Simulation summary

[DFT (LDA)] trigonal ZrTi2Sn2S10 [P3m1], N_S (site 6 of 10), 1 in 30: computed gap between filled and empty levels = 0.049 eV
[DFT-r2SCAN] Zn2VO4 [Imma], Au substituting for Zn (4-fold site), 1 in 8: computed gap between filled and empty levels = 0.000 eV
[SG4] monoclinic MgHg2STe2 [Cm], P_Te (next to 3 Hg and 1 Mg), 1 in 12: computed gap between filled and empty levels = 0.000 eV
[DFT-HSE06] trigonal ordered Cs0.5Rb0.5Cd0.5Hg0.5Sb [P3m1], Ga_Hg, 1 in 4: computed gap between filled and empty levels = 0.000 eV